First-principles data

When tetragonal GeAs is calculated with HSE06, the N(E) within ~0.4 eV of E_F is 0.251 states/eV per atom and the highest Γ-point phonon frequency of the simulation cell is 244.3 1/cm.
We ran r2SCAN on Sc2Sn2O7 [C2/m] (remark: doubtful) and found that its directional harmonic mean hole mass ⟨1/m_h*⟩⁻¹ is 2.379 mₑ.
When zinc-blende BP [F-43m] (-2.4% uniaxial strain along [001]) is calculated with optB88-vdW, the softest optical mode frequency at q = 0 (negative if unstable) is 816.0 1/cm.
When Ta2Ga [I4/mmm] is calculated with N12, the N(E) within ~0.2 eV of E_F is 0.819 states/eV per atom and the average electron speed at the Fermi level is 3.079 10⁵ m/s.
We ran PBEsol on LaYGa2Al2 [P-3m1] and found that its volume is 22.2 Å³/atom.
We ran LDA on YInN2 [I41/amd] and found that its formation energy from the elements is -1.04 eV atom⁻¹.
We ran LDA on ordered AgInSe0.5S1.5 [Pm] and found that its N(E) within ~0.4 eV of E_F is 0.079 states/eV per atom.
When Ti3Ir2NiAl3 [P-62m] (+4.5% biaxial strain in the (0001) plane) is calculated with MACE-MPA-0 (machine-learned potential) (remark: without LO-TO splitting), the maximum zone-center phonon frequency (no LO-TO splitting) is 266 1/cm.
When ZrVSn [I4/mmm] is calculated with RPA@r2SCAN, the formation energy from the elements is -0.40 eV atom⁻¹.
When BeZnCd2SeTe3 [Amm2] is calculated with HISS+SOC, the directional harmonic mean hole mass ⟨1/m_h*⟩⁻¹ is 0.249 mₑ, the shear modulus (VRH average) is 23.42 GPa, the isotropic Young's modulus in the Voigt–Reuss–Hill (VRH) scheme is 61.11 GPa, the highest Γ-point phonon frequency of the simulation cell is 450.4 1/cm, the ΔH_mix relative to Be2Cd2SeTe3 (Amm2) and Zn2Cd2SeTe3 (Amm2) is -9.672 meV per atom and the VRH Poisson's ratio is 0.305.
We ran PBEsol on ordered ZnSe0.6S0.2Te0.2 [Cm] (remark: doubtful) and found that its ε_∞ (isotropic average) is 7.585 and its long-wavelength refractive index n_∞ averaged over polarisation directions is 2.754.
When Zr4CO3 [Pm-3m] is calculated with PBEsol, the N(E) within ~0.4 eV of E_F is 0.416 states/eV per atom, the shear modulus (VRH average) is 104.4 GPa, the isotropic Young's modulus in the Voigt–Reuss–Hill (VRH) scheme is 272.8 GPa, the highest Γ-point phonon frequency of the simulation cell is 549.5 1/cm, the VRH Poisson's ratio is 0.306 and the longitudinal sound velocity v_l (polycrystalline) is 7.113 km/s.
When BiSbTe5 [Cm] is calculated with r2SCAN+D3(BJ) (remark: without LO-TO splitting), the maximum zone-center phonon frequency (no LO-TO splitting) is 177 1/cm.
We ran PET-MAD-S 1.6 (machine-learned potential) on WRu2Zn [Fm-3m] (at 10 GPa) and found that its volume is 13.5 Å³/atom.
We ran r2SCAN+SOC on TiAs [P-6m2] and found that its net magnetization is 0.43 Bohr magnetons per atom.
When KAgNaIrH6 [F-43m] is calculated with r2SCAN, the volume is 11.2 Å³/atom.
We ran PET-OMat-S (machine-learned potential) on ordered Cd0.25Hg0.5Zn0.25Te [P-4m2] (under biaxial strain of -2% in the (110) plane) and found that its volume is 34.3 Å³/atom.
We ran DD-PBE0 on SnPtS3Se [Cm] (under uniaxial strain of +1% in the [001] direction) and found that its calculated lowest direct bandgap is 1.692 eV.
We ran HSE06 on YScZn2 [P4/mmm] and found that its Θ_D (elastic) is 352.4 K.
We ran PBEsol on SrMgZnSi2 [I-4m2] and found that its bulk modulus B is 62 GPa.
We ran r2SCAN+D4+SOC on Rb2CaThO4 [P2/m] (under biaxial strain of +2.4% in the (010) plane) and found that its calculated band-gap energy is 3.47 eV.
When LaYSc2Au4In4 [C2/m] is calculated with r2SCAN (remark: without LO-TO splitting), the maximum zone-center phonon frequency (no LO-TO splitting) is 206 1/cm.
When In2AlNAs2 [P3m1] is calculated with r2SCAN, the crystallographic density D_x is 5.288 g/cm^3, the avg. NN distance r_NN is 2.326 Å, the lattice parameter along the a axis is 3.945 Å, the length of lattice vector c is 9.799 Å and the average nearest-neighbor distance at the 4-coordinate N site is 2.299 Å.
When BaPdGaSi2 [I4mm] is calculated with LAK, the formation energy from the elements is -0.37 eV atom⁻¹.
We ran LAK on BaF2 [P63/mmc] (remark: doubtful: it includes the strain energy of another functional's geometry) and found that its formation energy from the elements is -4.20 eV atom⁻¹. In the lab, BaF2 (Fm-3m) shows a formation enthalpy of -1207.1 kJ/mol (298 K).
We ran LDA on Cs2TeN2 [R-3m] and found that its directional harmonic mean hole mass ⟨1/m_h*⟩⁻¹ is 1.114 mₑ, its shear modulus (VRH average) is 6.77 GPa, its isotropic Young's modulus in the Voigt–Reuss–Hill (VRH) scheme is 17.78 GPa, its single-crystal elastic constant C11 is 22.63 GPa and its single-crystal elastic constant C12 is 14.30 GPa.
When K3H2Cl [P-3m1] is calculated with PBEsol+D3(BJ)-ATM, the effective mass of electrons is 0.51 mₑ.
When Y3GaN [Pm-3m] is calculated with SevenNet-0 (machine-learned potential), the softest optical mode frequency at q = 0 (negative if unstable) is 68.26 1/cm.
We ran SG4 on TaAs [P-62m] and found that its N(E) within ~0.2 eV of E_F is 0.433 states/eV per atom.
We ran HISS on Ta2MoSe4Te2 [P3m1] (under uniaxial strain of -2.4% in the [11-20] direction) and found that its calculated band-gap energy is 0.00 eV.
We ran vdW-DF-cx on ordered Mg0.75Zn0.25O [P-6m2] (under uniaxial strain of +3% in the [11-20] direction) and found that its volume is 11.5 Å³/atom.
We ran WC on MnGaGe [P4/nmm] (shear strain of +2.25% between the [110] and [001] directions) and found that its net magnetization is 0.72 Bohr magnetons per atom. Experimentally, unstrained MnGaGe (Cu2Sb type, P4/nmm) has a saturation moment per atom of 0.553 μB.